First-principles data

| Formula | System | Theory | Remark | Initial-state O 1s binding-energy shift (relative to its element's mean in the defect-free film) [eV] | Initial-state O 1s binding-energy shift (relative to the same atom without the defect) [eV] |
|---|---|---|---|---|---|
| a-InGaZnO4 | O atom (bonded to 3 In and 1 Ga; 3.34 Å from the defect) at interstitial H (charge +1; as a hydroxyl; nearest metals Ga at 2.3 Å, In at 2.7 Å, In at 2.8 Å, Ga at 2.8 Å and In at 3.0 Å) | r²SCAN | not checked against measurements; a learned potential made the glass; without the cell's charged background, about 0.2 eV higher per unit of positive charge; with the core hole its sign may differ | 0.80 | 0.11 |